According to r2SCAN+U, Y₂V₃O₉ [P2₁, No. 4] has an E_f of -3.00 eV/atom. At the r2SCAN level, the (201) surface plane of Co₃ZnB₂ [C2/m, No. 12] shows an E_surf of 2.24 J/m2. At the r2SCAN level, Ca₂CuGe₂ [C2/m, No. 12] shows a ρ of 4.53 g cm⁻³, an energy above the convex hull of competing phases of 6 meV/atom, a cohesive energy of the solid of 3.77 eV/atom and an electronic density of states at the Fermi level N(E_F) of 0.31 per eV per atom. At the HSE06 level, BaSr₂AlO₄F [I4/mcm, No. 140] shows a computed band gap of 6.12 eV.